formula	space group	case	method	remark	result
Sn3PtS8	P-3m1, No. 164	-	PET-MAD-S 1.6+D3(BJ) (machine-learned potential)	-	volume per atom 21.6 A^3/atom
PAt3	R-3	+0.75% biaxial strain in the (0001) plane	TASK	-	directional harmonic mean hole mass ⟨1/mh*⟩⁻¹ 0.891 m₀
Y2Hg2In	P4/mbm	-	DFT-PBEsol	-	volume per atom 24.6 A^3/atom
BaVAs2O8	C2/m, No. 12	at p = 15 GPa	AM05	-	magnetic moment per atom 0.08 μB per atom
AgSnGaF6	P3, No. 143	-	optB86b-vdW	-	calculated band gap 3.68 eV
Cd3Sn2Se2Te3	C2/m	-	DFT (LDA)	-	volume per atom 26.2 A^3/atom
Zr2PdPtGe2	Pmc21	-	DFT-PBEsol	-	DOS near EF (about ±0.4 eV) 0.297 states/eV per atom
Ti3Ru3Si2Ge	P-6	-	MACE-MPA-0 (machine-learned potential)	doubtful: it relaxed to a cell whose proportions differ from the given one's by over 8%	G_VRH 78.92 GPa; Young's modulus (Voigt–Reuss–Hill average) 208.8 GPa; C11 334.4 GPa; C12 142.5 GPa; C13 163.5 GPa; C33 209.2 GPa